Relaxed structures from a DFT study of Pd on Mo's site at the ⟨100⟩ edge dislocation in Mo (Im-3m)

They can include metastable forms and reference structures, such as a clean host or a free molecule. Learned potentials proposed many of the starting structures, and made any amorphous part.

The defect in the dipole's cell (Mo587Pd), relaxed in PBEsol with the first 382 atoms held:
588
Lattice="33.1361 0 0 0.0801 30.9729 2.2131 0 0 8.8525" pbc="T T T"
Mo 2.434 0.115 2.214
Mo 15.677 0.063 2.215
Mo 5.752 0.269 2.214
Mo 12.323 0.321 2.215
Mo 9.05 0.395 2.215
Mo 23.997 1.814 2.214
Mo 20.755 1.873 2.214
Mo 27.247 1.895 2.215
Mo 30.522 2.029 2.214
Mo 17.471 2.063 2.214
Mo 0.67 2.172 2.214
Mo 3.99 2.324 2.214
Mo 14.122 2.3 2.215
Mo 7.349 2.524 2.214
Mo 10.694 2.629 2.215
Mo 22.416 4.029 2.215
Mo 25.617 4.036 2.215
Mo 19.206 4.133 2.215
Mo 28.83 4.128 2.214
Mo 15.973 4.303 2.215
Mo 32.056 4.253 2.214
Mo 2.166 4.386 2.214
Mo 5.458 4.538 2.214
Mo 12.685 4.525 2.216
Mo 8.857 4.796 2.215
Mo 24.039 6.228 2.215
Mo 20.884 6.273 2.215
Mo 27.196 6.273 2.215
Mo 17.724 6.394 2.215
Mo 30.359 6.372 2.214
Mo 0.39 6.494 2.215
Mo 3.573 6.622 2.215
Mo 11.289 6.626 2.218
Mo 14.548 6.554 2.215
Mo 6.757 6.777 2.215
Mo 19.416 8.543 2.215
Mo 22.511 8.459 2.215
Mo 25.614 8.457 2.215
Mo 28.721 8.528 2.214
Mo 31.82 8.642 2.214
Mo 16.344 8.687 2.215
Mo 1.76 8.773 2.214
Mo 13.34 8.846 2.216
Mo 4.787 8.926 2.214
Mo 7.712 9.121 2.216
Mo 10.466 9.086 2.216
Mo 21.018 10.728 2.215
Mo 24.078 10.677 2.214
Mo 27.144 10.715 2.214
Mo 30.202 10.817 2.214
Mo 17.98 10.856 2.215
Mo 0.104 10.951 2.214
Mo 14.979 11.032 2.215
Mo 3.113 11.105 2.214
Mo 12.019 11.245 2.215
Mo 6.087 11.284 2.215
Mo 9.059 11.44 2.216
Mo 31.664 13.139 2.214
Mo 16.539 13.212 2.215
Mo 1.531 13.295 2.214
Mo 13.554 13.409 2.215
Mo 4.524 13.46 2.214
Mo 7.526 13.598 2.215
Mo 10.556 13.59 2.215
Mo 33.128 15.487 2.214
Mo 2.993 15.645 2.214
Mo 15.066 15.583 2.214
Mo 6.005 15.781 2.215
Mo 9.036 15.83 2.215
Mo 12.066 15.757 2.214
Mo 1.456 17.835 2.215
Mo 13.58 17.935 2.214
Mo 4.477 17.969 2.215
Mo 10.555 18.044 2.214
Mo 7.514 18.054 2.215
Mo 2.918 20.157 2.215
Mo 12.102 20.246 2.214
Mo 5.977 20.26 2.215
Mo 9.043 20.297 2.214
Mo 4.4 22.446 2.214
Mo 7.506 22.517 2.214
Mo 10.61 22.515 2.213
Mo 2.761 24.602 2.214
Mo 5.925 24.702 2.214
Mo 9.081 24.747 2.214
Mo 12.236 24.702 2.214
Mo 1.064 26.721 2.214
Mo 4.29 26.847 2.214
Mo 13.915 26.841 2.214
Mo 7.504 26.938 2.214
Mo 10.705 26.945 2.214
Mo 32.45 28.802 2.214
Mo 2.599 28.945 2.214
Mo 15.65 28.911 2.214
Mo 5.874 29.08 2.214
Mo 12.366 29.101 2.214
Mo 9.124 29.161 2.214
Mo 17.444 30.911 2.214
Mo 30.687 30.859 2.214
Mo 0.778 0.038 4.427
Mo 4.091 0.192 4.427
Mo 13.983 0.196 4.428
Mo 7.407 0.346 4.428
Mo 10.68 0.395 4.428
Mo 22.375 1.824 4.427
Mo 25.617 1.842 4.427
Mo 19.115 1.961 4.427
Mo 28.881 1.958 4.428
Mo 32.161 2.1 4.427
Mo 2.322 2.247 4.427
Mo 15.801 2.174 4.428
Mo 5.661 2.414 4.427
Mo 12.339 2.514 4.428
Mo 9 2.595 4.428
Mo 24.013 4.018 4.428
Mo 20.811 4.069 4.428
Mo 27.222 4.077 4.428
Mo 17.583 4.215 4.428
Mo 30.44 4.188 4.428
Mo 0.538 4.319 4.428
Mo 14.342 4.405 4.428
Mo 3.791 4.456 4.427
Mo 7.144 4.661 4.428
Mo 10.455 4.899 4.429
Mo 22.459 6.238 4.428
Mo 25.615 6.241 4.428
Mo 19.301 6.326 4.428
Mo 28.774 6.317 4.427
Mo 31.938 6.432 4.428
Mo 16.128 6.475 4.428
Mo 1.97 6.557 4.427
Mo 12.932 6.615 4.43
Mo 5.148 6.69 4.428
Mo 8.415 6.878 4.427
Mo 24.06 8.447 4.428
Mo 20.96 8.493 4.428
Mo 27.167 8.486 4.428
Mo 17.872 8.609 4.428
Mo 30.271 8.582 4.427
Mo 0.225 8.705 4.427
Mo 3.281 8.844 4.428
Mo 14.824 8.769 4.429
Mo 11.86 8.926 4.429
Mo 6.259 9.002 4.428
Mo 9.098 9.301 4.43
Mo 22.546 10.692 4.428
Mo 25.611 10.685 4.427
Mo 19.496 10.786 4.428
Mo 28.675 10.76 4.427
Mo 16.474 10.94 4.428
Mo 31.725 10.88 4.427
Mo 1.613 11.026 4.427
Mo 13.495 11.123 4.428
Mo 4.602 11.191 4.428
Mo 7.555 11.398 4.428
Mo 10.557 11.389 4.429
Mo 0.031 13.216 4.427
Mo 15.046 13.31 4.428
Mo 3.028 13.378 4.427
Mo 6.022 13.54 4.428
Mo 12.062 13.508 4.428
Mo 9.043 13.622 4.428
Mo 1.492 15.567 4.427
Mo 4.498 15.715 4.428
Mo 13.567 15.676 4.427
Mo 7.518 15.821 4.428
Mo 10.553 15.811 4.428
Mo 2.965 17.906 4.428
Mo 5.994 18.022 4.428
Mo 12.071 18.002 4.427
Mo 9.035 18.062 4.428
Mo 4.446 20.214 4.428
Mo 7.51 20.289 4.427
Mo 10.575 20.283 4.427
Mo 2.85 22.392 4.428
Mo 5.954 22.488 4.427
Mo 9.06 22.527 4.427
Mo 12.161 22.481 4.427
Mo 4.346 24.657 4.427
Mo 7.506 24.734 4.427
Mo 10.661 24.736 4.427
Mo 2.68 26.786 4.427
Mo 5.898 26.898 4.427
Mo 12.31 26.905 4.427
Mo 9.107 26.956 4.427
Mo 0.96 28.874 4.427
Mo 4.24 29.016 4.427
Mo 14.005 29.014 4.428
Mo 7.503 29.132 4.427
Mo 10.745 29.151 4.428
Mo 32.342 30.936 4.427
Mo 2.434 0.115 6.641
Mo 15.677 0.063 6.641
Mo 5.753 0.269 6.64
Mo 12.323 0.321 6.641
Mo 9.05 0.395 6.641
Mo 23.997 1.814 6.641
Mo 20.755 1.873 6.64
Mo 27.247 1.895 6.641
Mo 30.522 2.029 6.641
Mo 17.471 2.063 6.641
Mo 0.67 2.172 6.641
Mo 3.99 2.324 6.64
Mo 14.122 2.3 6.641
Mo 7.349 2.524 6.641
Mo 10.694 2.629 6.641
Mo 22.416 4.029 6.641
Mo 25.617 4.036 6.641
Mo 19.206 4.133 6.641
Mo 28.83 4.128 6.641
Mo 15.973 4.303 6.641
Mo 32.056 4.253 6.641
Mo 2.166 4.386 6.641
Mo 5.458 4.538 6.64
Mo 12.685 4.525 6.642
Mo 8.857 4.797 6.641
Mo 24.039 6.228 6.641
Mo 20.884 6.273 6.641
Mo 27.196 6.273 6.641
Mo 17.724 6.394 6.641
Mo 30.359 6.372 6.64
Mo 0.39 6.494 6.641
Mo 3.573 6.622 6.641
Mo 11.289 6.626 6.643
Mo 14.548 6.554 6.642
Mo 6.757 6.777 6.641
Mo 19.416 8.543 6.641
Mo 22.511 8.459 6.641
Mo 25.614 8.457 6.641
Mo 28.721 8.528 6.641
Mo 31.82 8.642 6.64
Mo 16.344 8.687 6.642
Mo 1.76 8.773 6.64
Mo 13.34 8.846 6.643
Mo 4.787 8.926 6.641
Mo 7.712 9.121 6.642
Mo 10.466 9.086 6.643
Mo 21.018 10.728 6.641
Mo 24.078 10.677 6.641
Mo 27.144 10.715 6.64
Mo 30.202 10.817 6.64
Mo 17.98 10.856 6.641
Mo 0.104 10.951 6.64
Mo 14.979 11.032 6.641
Mo 3.113 11.105 6.64
Mo 12.019 11.245 6.641
Mo 6.087 11.284 6.641
Mo 9.059 11.44 6.642
Mo 31.664 13.139 6.64
Mo 16.539 13.212 6.641
Mo 1.531 13.295 6.64
Mo 13.554 13.409 6.641
Mo 4.524 13.46 6.64
Mo 7.526 13.598 6.641
Mo 10.556 13.59 6.641
Mo 33.128 15.487 6.64
Mo 2.993 15.645 6.641
Mo 15.066 15.583 6.64
Mo 6.005 15.781 6.641
Mo 9.036 15.83 6.641
Mo 12.066 15.757 6.641
Mo 1.456 17.835 6.641
Mo 13.58 17.935 6.64
Mo 4.477 17.969 6.641
Mo 10.555 18.044 6.64
Mo 7.514 18.054 6.641
Mo 2.918 20.157 6.641
Mo 12.102 20.246 6.64
Mo 5.977 20.26 6.641
Mo 9.043 20.297 6.64
Mo 4.4 22.446 6.641
Mo 7.506 22.517 6.64
Mo 10.61 22.515 6.64
Mo 2.761 24.602 6.641
Mo 5.925 24.702 6.64
Mo 9.081 24.747 6.64
Mo 12.236 24.702 6.64
Mo 1.064 26.721 6.64
Mo 4.29 26.847 6.64
Mo 13.915 26.841 6.64
Mo 7.504 26.938 6.64
Mo 10.705 26.945 6.64
Mo 32.45 28.802 6.641
Mo 2.599 28.945 6.64
Mo 15.65 28.911 6.64
Mo 5.874 29.08 6.64
Mo 12.366 29.101 6.641
Mo 9.124 29.161 6.64
Mo 17.444 30.911 6.64
Mo 30.687 30.859 6.641
Mo 0.778 0.038 8.854
Mo 4.091 0.192 8.854
Mo 13.983 0.196 8.854
Mo 7.407 0.346 8.854
Mo 10.68 0.395 8.855
Mo 22.375 1.824 8.854
Mo 25.617 1.842 8.854
Mo 19.115 1.961 8.854
Mo 28.881 1.958 8.855
Mo 32.161 2.1 8.854
Mo 2.322 2.247 8.854
Mo 15.801 2.174 8.855
Mo 5.661 2.414 8.854
Mo 12.339 2.514 8.855
Mo 9 2.595 8.855
Mo 24.013 4.018 8.855
Mo 20.811 4.069 8.854
Mo 27.222 4.077 8.854
Mo 17.583 4.215 8.854
Mo 30.44 4.188 8.854
Mo 0.538 4.319 8.854
Mo 14.341 4.405 8.855
Mo 3.791 4.456 8.854
Mo 7.144 4.661 8.855
Mo 10.456 4.897 8.856
Mo 22.459 6.238 8.855
Mo 25.615 6.241 8.855
Mo 19.301 6.326 8.855
Mo 28.774 6.317 8.854
Mo 31.938 6.432 8.855
Mo 16.128 6.475 8.855
Mo 1.97 6.557 8.854
Mo 12.932 6.615 8.857
Mo 5.148 6.69 8.855
Mo 8.415 6.878 8.854
Mo 24.06 8.447 8.855
Mo 20.96 8.493 8.855
Mo 27.167 8.486 8.854
Mo 17.872 8.609 8.855
Mo 30.271 8.582 8.854
Mo 0.225 8.705 8.854
Mo 3.281 8.844 8.854
Mo 14.824 8.769 8.856
Mo 11.86 8.926 8.856
Mo 6.259 9.002 8.855
Mo 9.098 9.301 8.856
Mo 22.546 10.692 8.854
Mo 25.611 10.685 8.854
Mo 19.496 10.786 8.855
Mo 28.675 10.76 8.854
Mo 16.474 10.94 8.855
Mo 31.725 10.88 8.854
Mo 1.613 11.026 8.854
Mo 13.495 11.123 8.855
Mo 4.602 11.192 8.854
Mo 7.555 11.398 8.854
Mo 10.557 11.389 8.855
Mo 0.031 13.216 8.854
Mo 15.046 13.31 8.855
Mo 3.028 13.378 8.854
Mo 6.022 13.54 8.855
Mo 12.062 13.508 8.855
Mo 9.043 13.622 8.855
Mo 1.492 15.567 8.854
Mo 4.498 15.715 8.855
Mo 13.567 15.676 8.854
Mo 7.518 15.821 8.855
Mo 10.553 15.811 8.854
Mo 2.965 17.906 8.854
Mo 5.994 18.022 8.855
Mo 12.071 18.002 8.854
Mo 9.035 18.062 8.854
Mo 4.446 20.214 8.854
Mo 7.51 20.289 8.854
Mo 10.575 20.283 8.854
Mo 2.85 22.392 8.854
Mo 5.954 22.488 8.854
Mo 9.06 22.527 8.854
Mo 12.161 22.481 8.854
Mo 4.346 24.657 8.854
Mo 7.506 24.734 8.854
Mo 10.661 24.736 8.853
Mo 2.68 26.786 8.854
Mo 5.898 26.898 8.854
Mo 12.31 26.905 8.854
Mo 9.107 26.956 8.854
Mo 0.96 28.874 8.854
Mo 4.24 29.016 8.854
Mo 14.005 29.014 8.854
Mo 7.503 29.132 8.854
Mo 10.745 29.151 8.854
Mo 32.342 30.936 8.854
Mo 22.565 12.931 2.215
Mo 25.607 12.92 2.214
Mo 19.54 13.04 2.216
Mo 28.644 13.004 2.215
Mo 24.084 15.142 2.216
Mo 21.054 15.219 2.214
Mo 27.118 15.189 2.213
Mo 30.129 15.329 2.215
Mo 18.054 15.395 2.215
Mo 22.567 17.387 2.213
Mo 25.592 17.37 2.217
Mo 28.595 17.515 2.213
Mo 19.572 17.576 2.213
Mo 31.588 17.68 2.214
Mo 16.585 17.766 2.214
Mo 24.067 19.546 2.181
Mo 21.12 19.745 2.209
Mo 27.029 19.684 2.213
Mo 18.153 19.949 2.21
Mo 30.003 19.87 2.211
Mo 33.013 20.025 2.215
Mo 15.147 20.12 2.214
Mo 22.693 21.934 2.241
Mo 28.315 22.048 2.208
Mo 19.818 22.128 2.206
Mo 31.352 22.202 2.213
Mo 1.298 22.333 2.213
Mo 16.791 22.288 2.213
Mo 13.71 22.43 2.212
Mo 26.325 24.192 2.21
Mo 21.829 24.343 2.225
Mo 29.534 24.348 2.21
Mo 18.578 24.419 2.212
Mo 32.724 24.479 2.214
Mo 15.4 24.578 2.214
Mo 24.25 26.191 2.224
Mo 27.65 26.428 2.213
Mo 20.429 26.455 2.209
Mo 30.949 26.584 2.213
Mo 17.148 26.669 2.212
Mo 22.423 28.348 2.212
Mo 25.772 28.452 2.212
Mo 29.129 28.647 2.214
Mo 18.997 28.675 2.213
Mo 24.071 30.581 2.214
Mo 20.796 30.656 2.214
Mo 27.368 30.703 2.214
Mo 25.407 21.858 2.266
Mo 24.085 12.91 4.427
Mo 21.049 12.974 4.428
Mo 27.127 12.952 4.427
Mo 18.036 13.12 4.428
Mo 30.157 13.067 4.427
Mo 22.568 15.164 4.427
Mo 25.602 15.151 4.427
Mo 19.554 15.304 4.427
Mo 28.623 15.258 4.427
Mo 31.629 15.408 4.427
Mo 16.561 15.49 4.427
Mo 24.078 17.365 4.427
Mo 27.099 17.43 4.427
Mo 21.062 17.472 4.427
Mo 30.092 17.598 4.428
Mo 18.08 17.671 4.427
Mo 33.089 17.759 4.428
Mo 15.088 17.857 4.427
Mo 22.569 19.586 4.426
Mo 25.565 19.572 4.428
Mo 28.515 19.782 4.427
Mo 19.643 19.864 4.426
Mo 31.505 19.949 4.427
Mo 16.656 20.035 4.427
Mo 1.395 20.094 4.428
Mo 13.628 20.189 4.427
Mo 24.03 21.649 4.426
Mo 26.885 21.967 4.427
Mo 21.26 22.065 4.425
Mo 29.845 22.129 4.427
Mo 18.295 22.207 4.426
Mo 32.894 22.27 4.428
Mo 15.252 22.364 4.426
Mo 24.678 24.108 4.428
Mo 27.961 24.283 4.427
Mo 20.176 24.366 4.425
Mo 31.141 24.417 4.428
Mo 1.179 24.542 4.427
Mo 16.993 24.499 4.427
Mo 13.821 24.647 4.427
Mo 22.656 26.077 4.426
Mo 25.961 26.316 4.427
Mo 29.323 26.515 4.427
Mo 18.777 26.573 4.427
Mo 32.579 26.654 4.427
Mo 15.538 26.759 4.427
Mo 24.117 28.392 4.427
Mo 20.777 28.465 4.426
Mo 27.459 28.557 4.428
Mo 30.796 28.725 4.428
Mo 17.318 28.799 4.427
Mo 22.439 30.581 4.427
Mo 25.715 30.629 4.427
Mo 19.136 30.779 4.427
Mo 29.029 30.78 4.428
Mo 22.565 12.931 6.64
Mo 25.606 12.92 6.64
Mo 19.54 13.04 6.64
Mo 28.644 13.004 6.638
Mo 24.084 15.142 6.638
Mo 21.054 15.219 6.64
Mo 27.118 15.189 6.641
Mo 30.129 15.329 6.639
Mo 18.054 15.395 6.64
Mo 22.567 17.388 6.64
Mo 25.592 17.37 6.638
Mo 28.595 17.515 6.642
Mo 19.572 17.575 6.641
Mo 31.589 17.68 6.641
Mo 16.585 17.766 6.641
Mo 21.12 19.745 6.644
Mo 27.029 19.684 6.642
Mo 18.153 19.948 6.643
Mo 30.003 19.871 6.645
Mo 33.014 20.024 6.641
Mo 15.147 20.12 6.639
Mo 22.69 21.931 6.609
Mo 25.406 21.86 6.587
Mo 28.315 22.047 6.646
Mo 19.817 22.129 6.645
Mo 31.352 22.201 6.642
Mo 1.297 22.333 6.642
Mo 16.79 22.288 6.64
Mo 13.71 22.43 6.642
Mo 26.324 24.193 6.644
Mo 21.828 24.341 6.625
Mo 29.533 24.348 6.644
Mo 18.578 24.419 6.641
Mo 32.724 24.479 6.64
Mo 15.4 24.577 6.64
Mo 24.25 26.191 6.63
Mo 27.65 26.427 6.642
Mo 20.429 26.455 6.643
Mo 30.949 26.584 6.642
Mo 17.149 26.669 6.642
Mo 22.423 28.348 6.642
Mo 25.772 28.452 6.642
Mo 29.129 28.647 6.641
Mo 18.997 28.675 6.641
Mo 24.071 30.581 6.64
Mo 20.796 30.656 6.639
Mo 27.368 30.703 6.641
Mo 24.067 19.546 6.672
Mo 24.086 12.912 8.853
Mo 21.049 12.973 8.854
Mo 27.128 12.95 8.853
Mo 18.036 13.121 8.854
Mo 30.157 13.068 8.853
Mo 22.566 15.162 8.853
Mo 25.603 15.15 8.853
Mo 19.552 15.299 8.854
Mo 28.626 15.253 8.853
Mo 31.631 15.408 8.853
Mo 16.56 15.49 8.854
Mo 24.077 17.334 8.853
Mo 27.107 17.412 8.853
Mo 21.053 17.455 8.853
Mo 30.093 17.596 8.854
Mo 18.078 17.67 8.853
Mo 33.088 17.761 8.854
Mo 15.087 17.859 8.853
Mo 25.579 19.525 8.853
Mo 22.547 19.557 8.853
Mo 28.515 19.786 8.853
Mo 19.64 19.867 8.853
Mo 16.656 20.04 8.853
Mo 31.504 19.952 8.854
Mo 1.394 20.095 8.854
Mo 13.629 20.189 8.853
Pd 24.078 21.648 8.852
Mo 26.78 21.961 8.853
Mo 21.373 22.06 8.852
Mo 29.806 22.129 8.854
Mo 18.339 22.209 8.852
Mo 32.885 22.27 8.854
Mo 15.262 22.364 8.853
Mo 24.575 24.171 8.854
Mo 20.2 24.346 8.852
Mo 27.945 24.269 8.853
Mo 31.139 24.413 8.854
Mo 1.178 24.542 8.853
Mo 16.997 24.496 8.853
Mo 13.821 24.647 8.853
Mo 22.66 26.058 8.852
Mo 25.958 26.305 8.854
Mo 29.312 26.51 8.854
Mo 18.784 26.564 8.853
Mo 32.577 26.652 8.853
Mo 15.54 26.757 8.853
Mo 24.115 28.389 8.853
Mo 20.774 28.468 8.853
Mo 27.457 28.552 8.854
Mo 30.797 28.724 8.854
Mo 17.32 28.799 8.853
Mo 22.44 30.582 8.853
Mo 25.717 30.63 8.853
Mo 19.138 30.779 8.853
Mo 29.028 30.779 8.854
